Simulation summary

We ran r²SCAN on an O atom (bonded to 2 In, 1 Ga and 1 Zn; 3.96 Å from the defect) at interstitial H (charge +1; as a hydroxyl; nearest metals Zn at 2.3 Å, Ga at 2.4 Å, Zn at 2.4 Å, In at 2.6 Å and Zn at 2.7 Å) in a-InGaZnO4 cooled at a rate of 3 × 10¹² K/s (remark: not checked against measurements; a learned potential made the glass; without the cell's charged background, about 0.2 eV higher per unit of positive charge; with the core hole its sign may differ) and found that its initial-state oxygen 1s core-electron binding energy minus its mean value in the film without defects is 0.04 eV and its initial-state O 1s core-level binding energy shift relative to the same atom in the defect-free structure is 0.08 eV.

When the band of the symmetric Si-O stretch of O bonded to C and Si (mixed with the skeletal bend at Si bonded to C and three O; one mode per cell) at the reacting site after the step O-H* + SiPh(OMe)3 → O-SiPh(OMe)2* + MeOH on amorphous SiO2 with 4.1 OH/nm² (in-plane cell area of 1.5 nm²) is calculated with r²SCAN+rVV10 (remark: such values missed their lab check in r2SCAN+rVV10; one small patch, and a learned potential made the glass; the product may have lower forms), the harmonic normal-mode frequency is 785 cm^-1.